DFT results

Formula, Space group, System, Method, Remark, Highest Γ-point phonon frequency [1/cm]
NbTi5C6, P-3m1, -, HSE06 hybrid DFT, without LO-TO splitting, 758
infinite-layer LaNiO₂, -, -3% (100) biaxial strain, WC, without LO-TO splitting, 667